First-principles data

formula & symmetry & theory & states at the Fermi level [per eV per atom] \\
\hline
rhombohedral ordered CuTe₀.₅S₀.₅ & R3m & r2SCAN & 0.82 \\
hexagonal Mg₂Cu₃Ge & P6₃/mmc & r2SCAN & 0.21 \\
trigonal ordered Rb₀.₅Li₀.₅MnI₄ & P3̄ & r²SCAN+U+rVV10 & 0.60 \\
tetragonal Ca₂Pd₃Ga₄Sn & P4̄m2 & r2SCAN & 0.43 \\
Mg4In2Ga3 & C2/m & r2SCAN & 0.37 \\
hexagonal La₃Mg₃Pd₂Pt & P6̄2m & r2SCAN & 0.79 \\
monoclinic Y₂Ru₂Sn₂C & C2/m & r2SCAN & 0.52 \\
monoclinic NaPb₂OsO₆ & P2₁/c & r2SCAN & 0.28 \\
cubic MgGaAl & F4̄3m & r2SCAN & 0.18 \\
orthorhombic Y₂NiIn₂Sn₄ & Cmmm & r2SCAN & 0.42 \\
orthorhombic ordered TiGe₀.₅Si₁.₅ & Pmmn & r2SCAN & 0.22 \\
monoclinic Zr₂Ni₆Cu & C2/m & r2SCAN & 0.69 \\
Au5Zn5Ga2 & P-1 & r2SCAN & 0.28 \\
tetragonal Cu₃Ag₄ & I4/mmm & r2SCAN & 0.27 \\
tetragonal Nb₁₄VRu & P4/mmm & r2SCAN & 1.09 \\
hexagonal V₄CuGaC₂ & P6̄m2 & r2SCAN & 0.60 \\
hexagonal Nb₄ZnC₂S & P6̄m2 & r2SCAN & 0.49 \\
monoclinic SrAu₃Ge₃ & P2₁/m & r2SCAN & 0.29 \\
rhombohedral ZnMnN & R3m & r2SCAN & 0.37 \\
tetragonal SrNi₄Ga₂ & I4/mcm & r2SCAN & 0.84 \\
tetragonal SmCuGa₃ & I4mm & r2SCAN & 0.25 \\
rhombohedral YCo₁₂B₆ & R3̄m & r2SCAN & 0.58 \\
tetragonal Sr₃Hg₂ & P4/mbm & r2SCAN & 0.80 \\
tetragonal Sc₃MnCu₂ & P4/mmm & r2SCAN & 0.59 \\